Calculated properties

ScBa2AsS6 (space group Fm-3m) by SevenNet-0 (machine-learned potential) => bulk modulus B0 60 GPa
Ti3Ta2NbW3Al3 (space group Imm2) by DFT (r2SCAN) => formation energy from the elements -0.22 eV per atom
Al3AgY3Si2 (space group P-62m) by DFT (r2SCAN) => 300 K lattice-scattering resistivity in the basal plane 45.14 μΩ cm, phonon-limited resistivity along the c axis at 300 K 79.93 μΩ cm, total EPC strength λ 0.525, mean free path of electrons at 300 K 4.645 nm
Bi2FeBa3O9 (space group P-3m1) by AM05+U => total magnetic moment per atom 0.31 μ_B/atom
Bi2SiO5 (space group Cmc21), +1.2% shear strain between [001] and [010] by DFT (PBEsol) => static dielectric constant 30.9 [expt.: unstrained Bi2SiO5 (orthorhombic, Cmc21): static permittivity = 30]
Al5CoTi (space group P4/mmm) by hybrid DFT (HSE06) => wavenumber of the lowest-lying optical phonon at the Brillouin zone centre (negative if imaginary) 195.1 cm^-1
Sc2C (space group P-3m1) by RPA@r2SCAN => formation energy from the elements -0.52 eV per atom
SnInAuPd2 (space group P3m1) by SCAN => calculated energy gap 0.00 eV
ordered Hf0.25Ti0.5Zr0.25N (space group P3m1) by revTPSS => density of electronic states g(E) within roughly 0.2 eV on either side of the Fermi level 0.341 states/eV per atom
ordered Sn0.25Ge0.75 (space group R3m) by DFT (PBEsol) => density of electronic states g(E) within roughly 0.2 eV on either side of the Fermi level 0.068 states/eV per atom
Zn2Mg3Au (space group Amm2) by vdW-DF3-opt2 => density of electronic states g(E) within roughly 0.2 eV on either side of the Fermi level 0.257 states/eV per atom
Pd5TiSi4 (space group P4/mmm), on the lattice of TiRu5Si4 by BEEF-vdW => total magnetic moment per atom 0.07 μ_B/atom